Crystal & Symmetry & Case & Functional & Remark & Result \\
\hline
CdZrN2 & I41/amd & - & HSE06 hybrid DFT & - & calculated E_gap 1.58 eV \\
ZrTiFe2Ir2Al2 & P-4m2 & - & HSE12 & - & calculated lowest direct bandgap 2.170 eV \\
HfZrO4 & Cmmm & +2.25% shear strain between [100] and [001] & HSE06 hybrid DFT & - & mean nearest-neighbour distance 2.081 angstrom; shortest O nearest-neighbour distance 2.078 angstrom; maximum first-shell bond length around oxygen 2.105 angstrom \\
BiNS2F6 & Cmmm & [100]–[010] shear strain: +0.75% & PBEsol+D3 & doubtful & directionally averaged hole effective mass (harmonic mean) 3.109 m₀ \\
Nb2NiBi & P2_1/m & - & DFT (PBEsol) & - & compression modulus 147 GPa \\
ZrMoSi2C4 & P3m1 & P3m1 order with 10% unlike pairs & PET-MAD-S 1.6 (machine-learned potential) & - & volume 12.4 Å3/atom \\
Zr4AlIn & Pmma & - & r2SCAN meta-GGA & - & volume 21.5 Å3/atom \\
MoReS4 & P-6m2 & under 0.5 GPa & r2SCAN+rVV10 & - & calculated E_gap 0.00 eV \\